DFT results

| crystal | space group | system | theory | ΔE_CH3* (BEEF-vdW) [eV] |
|---|---|---|---|---|
| Ni6Cu3Ga2Si | P-3m1 | (0001) surface, slab: large | BEEF-vdW, on RPBE's structures | 0.82 |
| Ni6Rh3Sb7Te5 | P31m, no. 157 | (0001) facet, slab: large | BEEF-vdW, on RPBE's structures | 0.83 |